| Compound | Space group | Functional | R at λ = 450 nm [%] | R at λ = 550 nm [%] | R at λ = 633 nm [%] | R at λ = 650 nm [%] |
|---|---|---|---|---|---|---|
| ScPd8Te2 | Immm, #71 | r²SCAN | 51 | 50 | 52 | 52 |